Computed values

* Ti(CH3)* → Ti(CH2)* + H* on C49 TiSi2(021) (Si-terminated, a < c < b setting): harmonic transition-state theory on r2SCAN+rVV10//rev-vdW-DF2 (remark: the same calculation in rev-vdW-DF2 missed its lab check on barriers; the barrier may be too low, as DFT didn't follow the whole path) log10 of the forward rate constant in s⁻¹ at 200 °C 3.8, log10 of the forward rate constant in s⁻¹ at 300 °C 5.3, log10 of the forward rate constant in s⁻¹ at 400 °C 6.4, log10 of the reverse rate constant in s⁻¹ at 300 °C, per site at unit coverages 5.2
* RuO(CH2CHCHCH2)(ads) → Ru(CH2CHCHCH2)(ads) + O(ads) on the Ru(10-11) surface: harmonic transition-state theory on r2SCAN+rVV10//rev-vdW-DF2 (remark: the same calculation in rev-vdW-DF2 missed its lab check on barriers) log10 of the forward rate constant in s⁻¹ at 200 °C 9.1, log10 of the forward rate constant in s⁻¹ at 300 °C 9.8, log10 of the forward rate constant in s⁻¹ at 400 °C 10.3, log10 of the reverse rate constant in s⁻¹ at 300 °C, per site at unit coverages 7.7
* the reaction Rh(CH2CHCHCH2)(Cp)* → Rh(Cp)* + CH2CHCHCH2* on Rh(111): harmonic transition-state theory on RPBE//rev-vdW-DF2 (remark: DFT didn't follow the whole path) log10 of the forward rate constant in s⁻¹ at 200 °C 6.8, log10 of the forward rate constant in s⁻¹ at 300 °C 7.9, log10 of the forward rate constant in s⁻¹ at 400 °C 8.6, log10 of the reverse rate constant in s⁻¹ at 300 °C, per site at unit coverages -0.3, common logarithm of the reaction probability per molecule striking the surface from the gas at 300 °C -4.7
* MoOF(ads) → MoO(ads) + F(ads) on the Mo(110) surface: harmonic transition-state theory on optB88-vdW//rev-vdW-DF2 (remark: the same calculation in rev-vdW-DF2 missed its lab check on barriers) log10 of the forward rate constant in s⁻¹ at 200 °C 4.5, log10 of the forward rate constant in s⁻¹ at 300 °C 5.9, log10 of the forward rate constant in s⁻¹ at 400 °C 6.9, log10 of the reverse rate constant in s⁻¹ at 300 °C, per site at unit coverages 10.5
* step from cyclo[C(CCH)CCHCHCH]* and O* (initial state) to cyclo[C(CCH)CCCHCH]* and OH* (final state) on the Ir(211) facet: harmonic transition-state theory on RPBE//rev-vdW-DF2 (remark: the barrier may be too low, as DFT didn't follow the whole path) lg(kf/s⁻¹) at 200 °C, site-normalised, unit coverages -8.3, lg(kf/s⁻¹) at 300 °C, site-normalised, unit coverages -4.6, lg(kf/s⁻¹) at 400 °C, site-normalised, unit coverages -2.0, log10 of the reverse rate constant in s⁻¹ at 300 °C, per site at unit coverages -3.8
* formation of CH3C(CH2)NH2* and C* from CH3C(C)(CH2)NH2* on the Mo/N-terminated (001) facet of β-phase Mo2N: harmonic transition-state theory on r2SCAN+rVV10//rev-vdW-DF2 (remark: the same calculation in rev-vdW-DF2 missed its lab check on barriers) log10 of the forward rate constant in s⁻¹ at 200 °C 5.1, log10 of the forward rate constant in s⁻¹ at 300 °C 6.6, log10 of the forward rate constant in s⁻¹ at 400 °C 7.6, log10 of the reverse rate constant in s⁻¹ at 300 °C, per site at unit coverages 0.8
* the reaction SiH2SiH2* → 2 SiH2* on Ru/Si-terminated CsCl-type RuSi(110): harmonic transition-state theory on RPBE//rev-vdW-DF2 (remark: a bond is so stretched that an adsorbate may be little more than its pieces) log10 of the forward rate constant in s⁻¹ at 200 °C 3.8, log10 of the forward rate constant in s⁻¹ at 300 °C 5.3, log10 of the forward rate constant in s⁻¹ at 400 °C 6.3
* reaction SiO* → O* + Si* on Si-terminated Mo3Si(110): harmonic transition-state theory on RPBE//rev-vdW-DF2 log10 of the forward rate constant in s⁻¹ at 200 °C 2.7, log10 of the forward rate constant in s⁻¹ at 300 °C 4.4, log10 of the forward rate constant in s⁻¹ at 400 °C 5.6, log10 of the reverse rate constant in s⁻¹ at 300 °C, per site at unit coverages 6.8, common logarithm of the reaction probability per molecule striking the surface from the gas at 300 °C 0.0
* the reaction SiH2I* → SiHI* + H* on Ni/Si-terminated NiSi(010) (axes b < a < c): harmonic transition-state theory on rev-vdW-DF2 (remark: this method missed its lab check on barriers; the barrier may be too low, as DFT didn't follow the whole path) log10 of the forward rate constant in s⁻¹ at 200 °C 9.8, log10 of the forward rate constant in s⁻¹ at 300 °C 10.3, log10 of the forward rate constant in s⁻¹ at 400 °C 10.7, log10 of the reverse rate constant in s⁻¹ at 300 °C, per site at unit coverages 4.6
* CH3CH(CH2)NCHCNC(CH2)CH2* → CH3CH(CH2)NCHCNCCH2* + CH2* step on the Ni-terminated (100) facet of δ-Ni2Si, indexed with b < a < c: harmonic transition-state theory on RPBE//rev-vdW-DF2 log10 of the forward rate constant in s⁻¹ at 200 °C -1.0, log10 of the forward rate constant in s⁻¹ at 300 °C 1.4, log10 of the forward rate constant in s⁻¹ at 400 °C 3.0, log10 of the reverse rate constant in s⁻¹ at 300 °C, per site at unit coverages 6.5
* CH2OH(ads) → CHOH(ads) + H(ads) on Si-terminated IrSi(011) (axes b < a < c): harmonic transition-state theory on r2SCAN+rVV10//rev-vdW-DF2 (remark: the same calculation in rev-vdW-DF2 missed its lab check on barriers) log10 of the forward rate constant in s⁻¹ at 200 °C 7.6, log10 of the forward rate constant in s⁻¹ at 300 °C 8.6, log10 of the forward rate constant in s⁻¹ at 400 °C 9.4, log10 of the reverse rate constant in s⁻¹ at 300 °C, per site at unit coverages 9.2
* reaction AlH(N(CH3)3)* → Al(N(CH3)3)* + H* on Al-terminated RuAl(100): harmonic transition-state theory on r2SCAN+rVV10//rev-vdW-DF2 (remark: the same calculation in rev-vdW-DF2 missed its lab check on barriers) log10 of the forward rate constant in s⁻¹ at 200 °C 1.6, log10 of the forward rate constant in s⁻¹ at 300 °C 3.7, log10 of the forward rate constant in s⁻¹ at 400 °C 5.2, log10 of the reverse rate constant in s⁻¹ at 300 °C, per site at unit coverages 9.8
* SiClN(CH3)2* → SiN(CH3)2* + Cl* on the Si-terminated NiSi2(111) surface: harmonic transition-state theory on r2SCAN+rVV10//rev-vdW-DF2 (remark: the same calculation in rev-vdW-DF2 missed its lab check on barriers) log10 of the forward rate constant in s⁻¹ at 200 °C 6.9, log10 of the forward rate constant in s⁻¹ at 300 °C 8.2, log10 of the forward rate constant in s⁻¹ at 400 °C 9.1, log10 of the reverse rate constant in s⁻¹ at 300 °C, per site at unit coverages 6.2
* Al(CH3)3Cl* dissociation to Al(CH3)3* + Cl* on the (110) face of the γ phase of TiAl, Al-terminated: harmonic transition-state theory on rev-vdW-DF2 (remark: this method missed its lab check on barriers; only an estimate, as no saddle converged) log10 of the forward rate constant in s⁻¹ at 200 °C 8.7, log10 of the forward rate constant in s⁻¹ at 300 °C 9.4, log10 of the forward rate constant in s⁻¹ at 400 °C 9.9, log10 of the reverse rate constant in s⁻¹ at 300 °C, per site at unit coverages 7.6
* splitting of surface-bound SiCl into adsorbed chlorine and silicon atoms on Si-terminated tetragonal WSi2(112): harmonic transition-state theory on RPBE//rev-vdW-DF2 log10 of the forward rate constant in s⁻¹ at 200 °C 8.6, log10 of the forward rate constant in s⁻¹ at 300 °C 9.3, log10 of the forward rate constant in s⁻¹ at 400 °C 9.8, log10 of the reverse rate constant in s⁻¹ at 300 °C, per site at unit coverages 3.6
* Si(CH3)(OH)* dissociation into SiCH3* and OH* on W(110): harmonic transition-state theory on rev-vdW-DF2 (remark: this method missed its lab check on barriers) log10 of the forward rate constant in s⁻¹ at 200 °C 11.1, log10 of the forward rate constant in s⁻¹ at 300 °C 11.4, log10 of the forward rate constant in s⁻¹ at 400 °C 11.7, log10 of the reverse rate constant in s⁻¹ at 300 °C, per site at unit coverages 4.6